According to PBEsol+D3(BJ)-ATM, RbKNa2Se2 [P4mm] has a calculated band gap of 2.14 eV.

At the WC level, germanium tetrafluoride (GeF4) [I-43m] shows a calculated band gap of 5.76 eV.

At the mBEEF level, TaNb4N5 [P-6m2] shows a calculated band gap of 0.00 eV.

According to HSE, intermetallic MoNiAl2 [Fm-3m] (+2% isotropic strain within the (001) plane) has a calculated band gap of 0.00 eV.